formula; space group; system; functional; result
Sc2Al3SiGe; P-1; -; HSE06 hybrid DFT; electronic density of states near the Fermi level (within about 0.4 eV) 0.249 states/eV per atom
MgScCuZn; F-43m; -; DFT (PBEsol); electronic density of states near the Fermi level (within about 0.4 eV) 0.528 states/eV per atom
zirconium tungsten vanadium carbide ZrWV₂C₄; No. 12; -; HSE06 hybrid DFT; formation enthalpy -0.4 eV per atom
Pb₇SnS₆Se₂; No. 12; -1.5% (100) biaxial strain, out-of-plane dimension fixed; HSE06 hybrid DFT; "calculated E_g^dir 0.530 eV; ΔE vs. the undeformed cell 5.051 meV per atom; mean biaxial stress (tension positive) -1.981 GPa"